DFT results

Within r2SCAN meta-GGA, an N vacancy in a stack of orthorhombic Hf0.5Zr0.5O2 between TiN(111) electrodes with 5.6 more O per nm² (3.5 angstrom beneath interface no. 1 within the electrode, bonding partners 6 Ti, 6.3×10¹³ per square centimetre) (remark: one site in one model; not checked against measurements) is found to have an E_f at the electrode's E_F (N₂ molecule reference) of 3.05 eV.
The etch step (*O)3SiF + HF(g) → (*O)2SiF2 + *OH (HF breaking the Si-O back bond) on a-SiO₂, surface OH number density = 4.1 per nm² (site with one Si atom initially bonded to one F (1.59 Å) and three O (1.60, 1.63, 1.63 Å), 1.45 nm² surface cell) was studied in r2SCAN+rVV10 (remark: this method missed its lab check on barriers; one patch of a glass that a learned potential made; one site of one small amorphous model; the reference surface relaxed to a lower form; the surface is metastable, as it has a lower form), where its E(TS) − E(adsorbed state) equals 1.17 eV, its E_TS − E_separated reactants equals 0.59 eV and its reverse reaction barrier equals 1.72 eV.
An O atom (in C2H5O2; bonded to C, and to Si of the surface) of reacted acetic acid (turned into C2H5O2 (with H from the slab, on Si)) on Si0.5Ge0.5(100)-(2×1), with one H on each dimer atom (coverage 0.82 per nm²) was studied in r2SCAN ΔSCF on r2SCAN+rVV10 geometries (remark: one random arrangement of the alloy; other products may be lower), where its O 1s BE (vs. E_vac of the adsorbate-free surface, one-point calibration to experiment) equals 536.41 eV.
B1-structure Al₀.₈₃Sc₀.₁₇N with O at an anion-site fraction of 6.25% and charge-compensating cation vacancies at a cation-site fraction of 2.08% (fully relaxed, single Al₃₉Sc₈N₄₅O₃ SQS) was studied in r2SCAN+rVV10 (remark: the same calculation in HSE06 missed its lab check), where its theoretical band gap E_g (counting any defect levels) equals 2.63 eV.
The reaction Hf(OtBu)4 → C16H35HfO4* + H* (by C-H scission; Hf(OtBu)4 = tetrakis(tert-butoxo)hafnium) at a full inhibitor layer of acetic acid (bound by AcOH → C2H3O2* + ½ H2; 7.4 per nm²) on bare W(110) surface (surface cell area 1.48 nm², p = 10 Pa) was studied in transition-state theory on rev-vdW-DF2//r2SCAN+rVV10 (remark: not checked against measurements; from a constrained structure, not a true saddle; the final products' energy is unknown; the inhibitors move aside, over an unknown barrier; with estimated vibrations), where its log10(net TOF / s⁻¹) at 150 °C, without competing reactions equals -64.7, its log10(net TOF / s⁻¹) at 250 °C, without competing reactions equals -53.8 and its log10(net TOF / s⁻¹) at 350 °C, without competing reactions equals -46.3.
Within r2SCAN+rVV10, the reaction SiH4 → SiH3* + H* (opening one of the surface's Si-Si bonds) on Si(100)-2×1:Cl, with a single Cl on every dimer atom (1.18 nm² supercell) (remark: this method missed its lab check on barriers) is found to have a surface reaction barrier starting from the adsorbed state of 2.27 eV and an energy of the transition state with respect to the separated reactants of 2.14 eV.
a single Rh adatom on a 1.5% biaxially compressed Rh(111) surface was studied in r2SCAN+rVV10 (remark: this method missed its lab check on metal adatoms; the slab's magnetism may be an artefact), where its E_ads (vs. isolated atom, negative = bound) equals -4.139 eV.
Within r2SCAN meta-GGA, the O-site F dopant in a-InGaZnO₄ (charge -1, as a fluoride ion, with two electrons trapped near it, with F bonded to Zn at 1.97 Å, In at 2.15 Å) (remark: a learned potential made the glass; in a larger cell the conduction band may take its electrons) is found to have a highest harmonic vibrational frequency of the defect atoms (host fixed) of 371 cm-1 and a Bader partial charge on that fluorine of -0.79 e.
gaseous SbBr2(NH2) (name: amidodibromoantimony) was studied in ωB97M-V//ωB97X-D3(BJ), where its Sb 5p contribution to the orbital occupied by the extra electron at the optimized anion geometry equals 75 %, its Br 4p contribution to the orbital occupied by the extra electron at the optimized anion geometry equals 11 %, its N 2p contribution to the orbital occupied by the extra electron at the optimized anion geometry equals 10 % and its RMS radius of the excess-electron orbital in the relaxed anion equals 2.0 Å.
An H atom (neighbours Zn at 1.78 Å (which has 4 O); nearest O at 2.42 and 2.43 Å) with the most spin in its sphere at interstitial H (charge 0; as H on metal; nearest metals Zn at 1.8 Å, Ga at 2.5 Å, Ga at 2.9 Å, Ga at 3.0 Å and Ga at 3.1 Å) in amorphous InGaZnO_x (In/Ga/Zn molar ratio 1/2/1) was studied in LAK on r2SCAN geometries (remark: a learned potential made the glass; this form is never the stable one in HSE06), where its isotropic part of the ¹H hyperfine tensor equals 1119 MHz, its ¹H A-tensor principal value (smallest by absolute value) equals 1117 MHz, its second-strongest principal hyperfine coupling to the hydrogen-1 nucleus equals 1118 MHz and its ¹H A-tensor principal value (largest by absolute value) equals 1123 MHz.
Within r2SCAN meta-GGA, the nitrogen-on-oxygen substitutional defect in amorphous indium-gallium-zinc oxide (In:Ga:Zn molar ratio of 2:3:1) (site-averaged) (remark: a learned potential made the glass; not checked against measurements, and a related check on crystals missed; a single hole may be bound too weakly) is found to have an E_CBM - E(1+/0) of 0.82 eV, an E_CBM - E(0/1-) of 0.84 eV, an E(1+/0) - E_VBM of 0.71 eV and an E(0/1-) - E_VBM of 0.68 eV.
Al on As's site in monoclinic As2Se3 (P21/c) (on the 4e site with 3 Se neighbours at a mean 2.42 Å, with the pure elements as reservoirs) was studied in rev-vdW-DF2 with HSE06 band edges (remark: not checked against measurements), where its defect formation energy at mid-gap equals -1.19 eV and its favoured charge state with the Fermi energy at the middle of the band gap equals 0.00 e.
A Re substitutional on Mo in molybdenite (MoS₂) (P6₃/mmc) was studied in DD-RSH-CAM (remark: spin-orbit coupling matters here, and is left out; less sure for a partly filled d or f shell), where its E(1+/0) - E_VBM equals 0.93 eV and its E_CBM - E(1+/0) equals 0.54 eV.
a single gas-phase pair of neutral F and Co atoms (lowest electronic state found, classical scattering, repulsive part of the potential, vs. center-of-mass energy) was studied in scalar-relativistic MP2 (remark: not checked against measurements), where its diffusion cross section at 100 eV equals 2.21 Å², its diffusion cross section at 300 eV equals 1.26 Å², its diffusion cross section at 1000 eV equals 0.624 Å² and its diffusion cross section at 3000 eV equals 0.283 Å².
the gas-phase reaction Ru(PhEt)(chd) → Ru(chd) + PhEt (PhEt: ethylbenzene, chd: 1,3-cyclohexadiene) was studied in ωB97M-V//PBE0-D3(BJ) (remark: not checked against measurements; unsure, as CCSD(T) disagrees), where its ΔH_r(T = 298 K) equals 306.7 kJ mol⁻¹.
the gas-phase reaction GeHI3 → GeHI2 + I was studied in a collision-limit estimate on ωB97M-V//PBE0-D3(BJ) (remark: not checked against measurements), where its upper limit of log10 k∞ (k∞ in s⁻¹) at 200 °C equals -8.0, its upper limit of log10 k∞ (k∞ in s⁻¹) at 300 °C equals -3.5 and its upper limit of log10 k∞ (k∞ in s⁻¹) at 400 °C equals -0.4.
interstitial H near the SiO₂/Si₀.₇₅Ge₀.₂₅(001) interface, with Si₀.₇₅Ge₀.₂₅ strained to match Si (z = 5.4 Å into a-SiO₂ (z = 0 at interface 1), nearest bonded atoms 1 O at q = +1 and 1 Si at q = -1) was studied in HSE06 hybrid DFT (remark: one site in one model; its depth differs with its charge; this method missed its lab check), where its spacing of the (q/q−1) and (q+1/q) charge transition levels, U_eff = ε(q/q−1) − ε(q+1/q), at q = 0 equals -0.61 eV.
Within r2SCAN meta-GGA, SrAu₂In₂ (Pnma) (geometry optimized at the r²SCAN level, axis convention b < a < c) is found to have a specific Sharvin conductance, (111) plane of 0.419 ×10¹⁵ S/m².
the unimolecular decomposition of InCl₃(CO)(g) to InCl₂(CO)(g) and Cl(g) was studied in ωB97M-V//ωB97X-D3(BJ) (remark: not checked against measurements), where its 0 K bond dissociation energy equals 3.85 eV.
Within HSE06 on r2SCAN+rVV10 geometries, cation–anion co-doped tetragonal HfO₂ (P42/nmc) with Nb on 6.25% of cation sites and N on 3.12% of anion sites (fully relaxed, single Hf₃₀Nb₂O₆₂N₂ SQS) (remark: not checked against measurements) is found to have a theoretical band gap E_g (counting any defect levels) of 4.87 eV.
Within r2SCAN+rVV10, the reaction Si-OH + HCl → Si-Cl + H2O of one molecule with one Si-OH bond in amorphous SiO2 with one OH group to six Si (modelled as Si36O75H6) (at one 1.62 Å bond picked for a low transition state, with the attacked Si bonded to 4 O, and the leaving O to 1 H and 1 Si at an angle of 118° to the bond) (remark: not checked against measurements; the glass is a bond-switching model) is found to have a relative energy ΔE of the reactant complex (free gas + empty glass = 0) of -0.53 eV.
An O substitutional on N next to an interstitial O atom in beta-Si₃N₄ (P6₃/m) (charge 0, spin 1/2, on the N site with 3 Si at a mean 1.73 Å, about Cs symmetry, nucleus: N with 3 Si at 1.74 Å, 2.63 Å from the atom with the most spin) was studied in HSE06 hybrid DFT, where its nitrogen-14 hyperfine interaction tensor eigenvalue closest to zero equals -0.55 MHz, its ¹⁴N HFC principal value A_ii (second largest in magnitude) equals -0.57 MHz, its principal ¹⁴N hyperfine coupling constant of largest magnitude equals 2.27 MHz and its core-polarization correction to the ¹⁴N Fermi-contact hyperfine coupling equals -0.74 MHz.
Within r2SCAN+rVV10, polar Pca2₁ HfO₂ containing Nd on 6.25% of cation sites together with compensating O-site vacancies on 1.56% of O sites ((111) film with ε_xx = ε_yy = +2% in the film plane, one quasirandom Hf₃₀Nd₂O₆₃ supercell, monodomain, index 1 for the long axis, index 3 for the polarization direction relative to fluorite) (remark: not checked against measurements) is found to have a second-order elastic constant C44 of 82 GPa, a second-order elastic constant C55 of 62 GPa and a second-order elastic constant C66 of 103 GPa.
one iron atom on an unsupported hexagonal BN monolayer with a 21.8° tilt boundary of five- and seven-membered rings, with B-B bonds (where the adatom comes to rest from above, 2D periodic sheet model with 96 atoms) was studied in HSE06+rVV10 on r2SCAN+rVV10 geometries (remark: the cell has a second, opposite boundary), where its absolute HOMO level on the vacuum scale, atom side equals -4.10 eV and its lowest unoccupied level relative to vacuum on the atom side equals -2.18 eV.